DFT results

crystal & space group & system & method & remark & result \\
\hline
tetragonal NiFe5 & No. 123 & -3% strain applied along the [001] axis & HISS & not the ground state & density of states within about 0.2 eV of the Fermi level 0.373 states/eV per atom; spin polarisation near the Fermi level -39.60 %; largest spin moment on one atom 3.237 μB; energy relative to the unstrained cell 6.180 meV/atom; uniaxial stress, positive in tension -4.843 GPa \\
ZrPd & Cmcm & - & r2SCAN+rVV10 & - & density of states within about 0.2 eV of the Fermi level 0.552 states/eV per atom; mean Fermi velocity 3.392 10⁵ m/s \\
Ca2RhPt3 & R-3m & - & r2SCAN+rVV10 & - & density of states within about 0.2 eV of the Fermi level 0.383 states/eV per atom \\
tetragonal MoHfZr & No. 107 & constrained to the ZrNbMo lattice & r²SCAN & - & density of states within about 0.2 eV of the Fermi level 1.366 states/eV per atom; mean Fermi velocity 3.344 10⁵ m/s; Drude plasma energy (mean over directions) 5.462 eV; Drude plasma energy (in the basal plane) 6.059 eV; Drude plasma energy (along c) 4.009 eV; resistivity times mean free path, ρλ (mean over directions) 6.736 10⁻¹⁶ Ω m² \\
monoclinic Al3Ag2Ti & No. 6 & - & LDA & - & density of states within about 0.2 eV of the Fermi level 0.376 states/eV per atom \\
cubic Mo5Ti3 & No. 229 & - & vdW-DF3-opt1 & - & density of states within about 0.2 eV of the Fermi level 1.303 states/eV per atom \\
VIr2Zn & P4/mmm & +1% biaxial strain in the (001) plane & OFR2 & - & density of states within about 0.2 eV of the Fermi level 0.754 states/eV per atom; mean Fermi velocity 4.803 10⁵ m/s; energy relative to the unstrained cell 2.621 meV/atom; mean in-plane stress, positive in tension 2.804 GPa \\
rhombohedral ZnRh2Ba2 & No. 166 & -2.4% biaxial strain parallel to (0001) & TASK & - & density of states within about 0.2 eV of the Fermi level 0.886 states/eV per atom \\
CsCl-type PdSc & - & - & r²SCAN & - & density of states within about 0.2 eV of the Fermi level 0.605 states/eV per atom; mean Fermi velocity 6.916 10⁵ m/s \\
tetragonal AlNi7 & No. 139 & - & MS-B86bl & - & density of states within about 0.2 eV of the Fermi level 0.952 states/eV per atom; spin polarisation near the Fermi level -55.34 %; largest spin moment on one atom 0.675 μB \\
hexagonal titanium diboride & - & -2.25% strain applied along the [11-20] axis & HSE06 & - & density of states within about 0.2 eV of the Fermi level 0.099 states/eV per atom; energy relative to the unstrained cell 9.282 meV/atom; uniaxial stress, positive in tension -16.00 GPa \\
TiRhPt & Imm2 & - & AM05 & - & density of states within about 0.2 eV of the Fermi level 1.095 states/eV per atom; mean Fermi velocity 2.614 10⁵ m/s \\
orthorhombic CuBa2O3 & No. 71 & +0.75% biaxial strain parallel to (001) & OFR2 & - & density of states within about 0.2 eV of the Fermi level 0.117 states/eV per atom \\
La2Zn3NiAl2 & P3m1 & - & HSE06 & - & density of states within about 0.2 eV of the Fermi level 0.557 states/eV per atom \\
Zr2SSe2Te & P3m1 & - & TM & - & density of states within about 0.2 eV of the Fermi level 0.193 states/eV per atom \\
Ta2MoN3 & R32 & - & AM05 & - & density of states within about 0.2 eV of the Fermi level 0.381 states/eV per atom \\